Simulation summary

Al2 Ca1 O6 Si1 (C2, #5); r2SCAN; nearest neighbours (Si–O) 1.62 Å; nearest neighbours (Al–O) 1.72 Å; nearest neighbours (Ca–O) 2.37 Å
F6 Ga1 Ge1 Tl1 (C2, #5); r2SCAN; electron mass within layers 2.1 m_e; electron density of states mass 4.2 m_e; effective density of conduction states at 300 K 2.2e+20 per cm³; distance to the next conduction band 0.26 eV; hole mass 8.7 m_e; hole mass within layers 11 m_e